| Formula | Case | Method | Remark | Shortest adsorbate–surface N–Y distance [Å] | Shortest adsorbate–surface N–O distance [Å] |
|---|---|---|---|---|---|
| atomic N adsorbed on fluorinated bixbyite Y2O3(111), with 9.3 F per nm² | coverage of 0.52 nm⁻² | r2SCAN+rVV10 | one of several forms of this termination; a bond of the surface opens | 2.24 | 1.33 |